Calculated properties

With DFT-PBEsol, we obtain for the (110) facet of chalcopyrite zinc germanium phosphide (5.8 Å thick film) an electron affinity of 5.15 eV. Measurements on ZnGeP2 (I-42d) find an electron affinity of 3.5 eV.